Calculated properties

| Formula | Symmetry | Case | Theory | Remark | Result |
|---|---|---|---|---|---|
| hexagonal CrS | P63/mmc | biaxially strained by -1.2% in the (0001) plane | GGA-PBEsol | - | strain component in the direction normal to (0001) 0.903 % |
| tetragonal TiMn | P4/nmm | - | DFT-LDA | doubtful: it includes the strain energy of another functional's geometry | ΔH_f -0.1 eV atom⁻¹ |
| hexagonal CuFeO2 | P63/mmc | 90° spin spiral | GGA-PBEsol | - | average nearest-neighbor distance ⟨d_NN⟩ 1.864 Å |
| rhombohedral BiVCl6 | R-3 | +2% strain along [0001], no Poisson relaxation | r²SCAN | - | largest on-site spin moment 1.865 μ_B; elastic strain energy 1.414 meV/atom; axial stress under uniaxial loading (tensile positive) 1.105 GPa |
| trigonal Au5Ag4Sn | P3m1 | - | r2SCAN+SOC | doubtful: it includes the strain energy of another functional's geometry | ΔH_f 0.1 eV atom⁻¹ |
| hexagonal NbCrP | P-62m | - | GGA-PBEsol | - | magnetic moment 0.0 Bohr magnetons per atom |
| triclinic C12H36Cl12O6S6Tc3 | P-1 | - | DFT-LDA | - | largest on-site spin moment 2.175 μ_B |
| cubic CrGa | Pm-3m | - | HSE | - | magnetic moment 0.0 Bohr magnetons per atom |